DFT results

Within HSE06@PBE, a neutral missing Se atom (V<sub>Se</sub>) in hexagonal zinc monoselenide (36-atom cell) is found to have a computed max. energy gap near E<sub>F</sub> of 2.664 eV and a computed occupied-unoccupied gap of 2.664 eV. Experiment gives undoped ZnSe (wurtzite, P63mc) a band gap of 2.8 eV.